3C-carborundum, Al substitutional on C (Al(C)), q = +3, spin moment 2 μB, Al relaxed off-site into an interstitial-vacancy-like configuration, without phonon-carrier scattering; HSE06 (partly with r2SCAN force constants) + T-matrix and Boltzmann transport (remark: the same calculation in r2SCAN missed its lab check on dopants that give free carriers; the defect's scattering is probably a little low; leaves out scattering by the defect's spin or reorientation; may not be converged in the phonon mesh; from a small supercell, whose images affect the defect strongly); defect density required to reduce the lattice thermal conductivity by 10% at 300 K 1.6e+18 cm⁻³; defect density required to reduce the lattice thermal conductivity by 50% at 300 K 3.1e+19 cm⁻³